Simulation summary

Calculations on the gas-phase ion-pair formation e⁻ + SiMe(OH) → SiMe⁺ + OH⁻ + e⁻ with ωB97M-V//ωB97X-D3(BJ) (remark: not checked against measurements) yield a reaction threshold energy from thermochemistry at 0 K of 10.38 eV.

With ωB97M-V/SMD//B3LYP-D4, we obtain for the aqueous oxidation of the Si-H bond of SiH(SiH3)2-H (a cluster model of silicon) by H2O2 with NH3 (3 further explicit waters, etchant at 1 mol/L, its parts already together, an alternative to the lowest path found, one-step oxidation) (remark: this method missed its lab check) a ΔG‡ at 25 °C (maximum rise in G from the reactants or any prior minimum) of 117.5 kJ mol⁻¹.

Calculations on C incorporated on the Cd sublattice in wurtzite CdS (P6_3mc) (best-case growth conditions for incorporation, μ_C = 0 eV and μ_Cd = -1.57 eV with the elemental standard states as zero) with r2SCAN+rVV10 with HSE06 band edges (remark: not checked against measurements) yield a formation energy in the +2 charge state with the Fermi level at the valence band maximum of 1.97 eV, a formation energy in the +1 charge state with the Fermi level at the valence band maximum of 2.91 eV, a formation energy in the 0 charge state with the Fermi level at the valence band maximum of 4.91 eV and an energy of defect formation with the Fermi level at the gap centre of 4.02 eV.

Calculations on an N atom (bonded to 2 C and In, and to Ga of the surface) of intact adsorbed In(NMe2)3 on bare a-InGaZnO4 surface (surface concentration Γ = 0.86 nm⁻²) with PBEsol ΔSCF on r2SCAN+rVV10 geometries (remark: its lab check passed, but had no case like this; one small patch, and a learned potential made the glass) yield a N 1s BE (vs. E_vac of the adsorbate-free surface, one-point calibration to experiment) of 404.30 eV.

Calculations on the reaction SiH4* → SiH3* + H* on Mo(110) precovered with 4.5 N(CH3)2 per nm² (1.12 nm² cell) with harmonic transition-state theory on rev-vdW-DF2 (remark: this method missed its lab check on clean surfaces' barriers; the layer rearranges into a higher form than its reference, and a lower one may exist) yield a log10 of the site-normalized backward rate constant in s⁻¹ at unit coverages, 300 °C of 1.3 and a log10(reaction probability per collision from the gas) at 300 °C, site blocking by the layer ignored of 0.0.

With ωB97M-V/SMD//B3LYP-D4, we obtain for the first transition state in the aqueous cleavage of the Sc-O bond of Sc(OH)F(H2O)-OSc(OH)2(H2O) (a cluster model of Sc2O3) by HF with H3O⁺ (3 further explicit waters, etchant at 1 mol/L, its parts already together, a path on which the metal first binds the new group; at this point: Sc-F forms) a bond order (Wiberg) of the Sc–O linkage to the departing fragment of 0.50, a q_IAO(central Sc) of 1.47 e, a leaving O atom charge (IAO) of -0.81 e and a WBI(Sc–F, forming) of 0.07.

Calculations on the reaction CH2CC* → CHCC* + H* on W(110) with rev-vdW-DF2 (remark: this method missed its lab check) yield a forward barrier Ea,fwd, referenced to the adsorbed reactant of 0.80 eV.

Calculations on one Rh atom on suspended single-layer 1H-WS2 with two adjacent S2 double vacancies, each an empty column with RPBE on r2SCAN+rVV10 geometries (remark: not checked against measurements) yield an Eb for penetration through the sheet, from the landing site of 2.52 eV.